{"formula": "barium tetragermanate (BaGe4O9)", "sg": "No. 150", "xc": "HSE03", "theoretical band gap [eV]": 4.94}
{"formula": "ordered InAs0.4Sb0.6", "sg": "No. 71", "case": "on the lattice of In5P2Sb3", "xc": "DFT (r2SCAN)", "theoretical band gap [eV]": 0.00, "expt.": "unstrained InAs0.4Sb0.6 (alloy, F-43m): optical gap = 0.1 eV (298 K, approximate composition of gap minimum; may be raised by Moss-Burstein shift, optical absorption)"}